Computed values

According to DFT-HSE06, the (0 1 0) surface plane of MgCdZnSe$_{3}$ (Imm2, No. 44) (6.2 Å film) has an electron affinity χ of 3.5 eV.
At the DFT-r2SCAN level, a neutral Pd-on-Pt antisite (4-fold site) in Ca2Pt3PdGe4 (P-4m2) (30-atom cell) shows an average outward displacement of the defect's nearest neighbors of 0.006 Å and a largest atomic shift in the host crystal of 0.012 Å.